| Compound | Symmetry | Case | Functional | Calculated electronic band gap [eV] |
|---|---|---|---|---|
| TaIr4Al5 | P4/mmm | - | DFT (LDA) | 0.00 |
| NbIr2Cu | I4/mmm | (100) surface, 5.9 Å film | DFT-PBEsol | 0.00 |
| Nb3Pd2 | I4/mmm | (101) slab, 5.5 Å film | DFT-r2SCAN | 0.00 |
| CdSn4Te5 | I4 | (110) slab, 7.0 Å film | HSE12s | 0.87 |